crystal & case & method & remark & ICOHP_avg,before of retained Pd–Pd back bonds for surface Pd that ends up bonded to 1 added O [eV] & mean ICOHP per intact Pd–Pd back bond in the modified surface, surface Pd carrying 1 added O [eV] \\
\hline
initially bare Pd(111), after adsorbing 5.1 O per nm² & 0.79 nm² cell & r2SCAN+rVV10 & a rebuilt layer, which a real surface needn't reach; from a provisional projection; its electronic state is in doubt; r2SCAN+rVV10's magnetism here may be an artefact & -0.91 & -0.85 \\